Computed values

[DFT (PBE)] C1b PtMnSb(110) surface, 4.4 Å thin film: magnetic moment = 1.38 μB per atom
[DFT (PBEsol)] tetragonal Al3CuGd(100) surface (I4mm, No. 107), 8.3 Å thin film: magnetic moment = 1.44 μB per atom
[DFT (PBE)] cubic Co3W(111) surface (Pm-3m, No. 221), 4.1 Å thin film: magnetic moment = 0.50 μB per atom
[DFT (PBE)] tetragonal PdCuFe2N (P4/mmm, No. 123): magnetic moment = 1.10 μB per atom